According to PW6B95-D3(BJ)//ωB97X-D3(BJ), the gas-phase ligand exchange Ir(hfac)(CO)2 + BH3 → IrH(CO)2 + BH2OC(CF3)(CHC(CF3)(O)) (hfac: hexafluoroacetylacetonate) (remark: not checked against measurements) has a reaction enthalpy at 298 K of 23.0 kJ/mol.
According to r2SCAN-D4//ωB97X-D3(BJ), the gas-phase protolysis Ta(CH3)3Cl2 + HBr → Ta(CH3)3BrCl + HCl (remark: the same calculation in ωB97M-V missed its lab check on transition metals' reaction enthalpies) has a reaction enthalpy at 298 K of 6.1 kJ/mol.
At the PBE0-D3(BJ)//ωB97X-D3(BJ) level, gas-phase ligand exchange between MoBr4 and AlI3 to form MoBr3I and AlBrI2 (remark: not checked against measurements) shows a reaction enthalpy at 298 K of -9.1 kJ/mol.
At the ωB97M-V//ωB97X-D3(BJ) level, the gas-phase addition MoO2Cl2 + SiCl(CH3)3 → MoO(Si(CH3)3(O))Cl3 (remark: not checked against measurements) shows a reaction enthalpy at 298 K of -24.8 kJ/mol, a Gibbs energy of reaction at 100 °C and 1 bar of 40.9 kJ/mol, a Gibbs energy of reaction at 200 °C and 1 bar of 59.6 kJ/mol, a Gibbs energy of reaction at 300 °C and 1 bar of 78.3 kJ/mol and a Gibbs energy of reaction at 400 °C and 1 bar of 96.9 kJ/mol.
According to ωB97M-V//ωB97X-D3(BJ), the homogeneous gas-phase protolytic reaction between Sn(CH3)(OH)3 and H2O producing Sn(OH)4 and CH4 has a reaction enthalpy at 298 K of -26.3 kJ/mol, a Gibbs energy of reaction at 100 °C and 1 bar of -21.2 kJ/mol, a Gibbs energy of reaction at 200 °C and 1 bar of -20.1 kJ/mol, a Gibbs energy of reaction at 300 °C and 1 bar of -19.0 kJ/mol and a Gibbs energy of reaction at 400 °C and 1 bar of -18.0 kJ/mol.
At the PW6B95-D3(BJ)//ωB97X-D3(BJ) level, the gas-phase protolysis Ti(CH3)(NH2)Cp2 + NH3 → Ti(NH2)2Cp2 + CH4 (remark: the same calculation in ωB97M-V missed its lab check on transition metals' reaction enthalpies) shows a reaction enthalpy at 298 K of -58.4 kJ/mol.
According to r2SCAN-D4//ωB97X-D3(BJ), the gas-phase ligand exchange RuHCl(CO)3 + BH3 → RuH2(CO)3 + BH2Cl (remark: not checked against measurements) has a reaction enthalpy at 298 K of -10.6 kJ/mol.
At the PBE0-D3(BJ)//ωB97X-D3(BJ) level, the homogeneous gas-phase protolytic reaction between MoO2(NH2)Br and NH3 producing MoO2(NH2)2 and HBr (remark: the same calculation in ωB97M-V missed its lab check on transition metals' reaction enthalpies) shows a reaction enthalpy at 298 K of 67.4 kJ/mol.
According to CCSD(T)//ωB97X-D3(BJ), the oxidative addition reaction IrCl3 + CH3CH2I → Ir(C2H5)Cl3I in the gas phase (remark: the same calculation in ωB97M-V missed its lab check on transition metals' reaction enthalpies; strong spin-orbit coupling is left out; the path may end in a higher isomer of the product) has a reaction enthalpy at 298 K of -108.7 kJ/mol.
At the ωB97M-V//ωB97X-D3(BJ) level, the gas-phase insertion pathway from GeH4 + SiF2 to GeH3SiHF2 shows a reaction enthalpy at 298 K of -120.4 kJ/mol, a Gibbs energy of reaction at 100 °C and 1 bar of -70.6 kJ/mol, a Gibbs energy of reaction at 200 °C and 1 bar of -57.1 kJ/mol, a Gibbs energy of reaction at 300 °C and 1 bar of -43.8 kJ/mol and a Gibbs energy of reaction at 400 °C and 1 bar of -30.7 kJ/mol.
According to PBE0-D3(BJ)//ωB97X-D3(BJ), the gas-phase protolysis TiI4 + CH3C(O)OH → Ti(CH3C(O)O)I3 + HI (remark: the same calculation in ωB97M-V missed its lab check on transition metals' reaction enthalpies) has a reaction enthalpy at 298 K of 8.0 kJ/mol.
At the r2SCAN-D4//ωB97X-D3(BJ) level, the homogeneous gas-phase protolytic reaction between SiHCl(OH)2 and H2O producing SiH(OH)3 and HCl shows a reaction enthalpy at 298 K of -9.5 kJ/mol.
At the PW6B95-D3(BJ)//ωB97X-D3(BJ) level, the gas-phase reaction MoCp2 + Si(OH)2(OSiH3)2 → MoH(OSi(OH)(OSiH3)2)Cp2 (second reactant: a molecular model of a geminal silanol; surface modeled: silica) (remark: not checked against measurements) shows a reaction enthalpy at 298 K of -132.8 kJ/mol.
At the PBE0-D3(BJ)//ωB97X-D3(BJ) level, the silylation channel of the gas-phase CuI + SiH2Cl2 reaction leading to Cu(SiHCl2) + HI (remark: not checked against measurements) shows a reaction enthalpy at 298 K of 94.3 kJ/mol.
At the r2SCAN-D4//ωB97X-D3(BJ) level, the gas-phase addition Nb((CH3)3CN)(N(CH3)2)3 + BCl3 → Nb(BCl2NC(CH3)3)(N(CH3)2)3Cl (remark: not checked against measurements; a species has a lower, rearranged form) shows a reaction enthalpy at 298 K of -151.6 kJ/mol.
At the CCSD(T)//ωB97X-D3(BJ) level, the homogeneous gas-phase protolytic reaction between WF4I2 and HI producing WF3I3 and HF (remark: the same calculation in ωB97M-V missed its lab check on transition metals' reaction enthalpies) shows a reaction enthalpy at 298 K of 35.3 kJ/mol.
At the r2SCAN-D4//ωB97X-D3(BJ) level, the gas-phase oxidative addition Rh(EtCp) + H2S → RhH(EtCp)(SH) (remark: the same calculation in ωB97M-V missed its lab check on transition metals' reaction enthalpies) shows a reaction enthalpy at 298 K of -256.5 kJ/mol.
According to r2SCAN-D4//ωB97X-D3(BJ), the silylation channel of the gas-phase Ta(CH3)3Cl2 + Si2H6 reaction leading to Ta(SiH3)(CH3)2Cl2 + SiH3CH3 (remark: not checked against measurements) has a reaction enthalpy at 298 K of 0.1 kJ/mol.
At the PW6B95-D3(BJ)//ωB97X-D3(BJ) level, gas-phase ligand exchange between GaF3 and In(CH3)3 to form Ga(CH3)F2 and In(CH3)2F (remark: not checked against measurements) shows a reaction enthalpy at 298 K of -65.9 kJ/mol.
At the PBE0-D3(BJ)//ωB97X-D3(BJ) level, the gas-phase insertion MoCp2Cl2 + SiF2 → Mo(SiClF2)Cp2Cl (remark: the same calculation in ωB97M-V missed its lab check on transition metals' reaction enthalpies) shows a reaction enthalpy at 298 K of -270.2 kJ/mol.
At the PBE0-D3(BJ)//ωB97X-D3(BJ) level, the gas-phase protolysis TiH2CpCl + H2 → TiH3Cp + HCl (remark: the same calculation in ωB97M-V missed its lab check on transition metals' reaction enthalpies) shows a reaction enthalpy at 298 K of 205.8 kJ/mol.
According to ωB97M-V//ωB97X-D3(BJ), the homogeneous gas-phase protolytic reaction between YCl3 and H2O2 producing Y(OOH)Cl2 and HCl (remark: this method missed its lab check on transition metals' reaction enthalpies) has a reaction enthalpy at 298 K of 1.9 kJ/mol, a Gibbs energy of reaction at 100 °C and 1 bar of 5.1 kJ/mol, a Gibbs energy of reaction at 200 °C and 1 bar of 5.8 kJ/mol, a Gibbs energy of reaction at 300 °C and 1 bar of 6.4 kJ/mol and a Gibbs energy of reaction at 400 °C and 1 bar of 6.8 kJ/mol.
According to ωB97M-V//ωB97X-D3(BJ), the gas-phase ligand exchange SiH2Cl2 + Si(CH3)3(N(CH3)2) → SiHCl2N(CH3)2 + SiH(CH3)3 (remark: not checked against measurements) has a reaction enthalpy at 298 K of -20.1 kJ/mol, a Gibbs energy of reaction at 100 °C and 1 bar of -21.0 kJ/mol, a Gibbs energy of reaction at 200 °C and 1 bar of -21.2 kJ/mol, a Gibbs energy of reaction at 300 °C and 1 bar of -21.4 kJ/mol and a Gibbs energy of reaction at 400 °C and 1 bar of -21.5 kJ/mol.
At the ωB97M-V//ωB97X-D3(BJ) level, the protolytic ligand substitution of InCl3(g) with CH3C(O)OH(g) that produces In(CH3C(O)O)Cl2(g) and releases HCl(g) shows a reaction enthalpy at 298 K of -10.0 kJ/mol, a Gibbs energy of reaction at 100 °C and 1 bar of 0.3 kJ/mol, a Gibbs energy of reaction at 200 °C and 1 bar of 3.2 kJ/mol, a Gibbs energy of reaction at 300 °C and 1 bar of 6.1 kJ/mol and a Gibbs energy of reaction at 400 °C and 1 bar of 8.9 kJ/mol.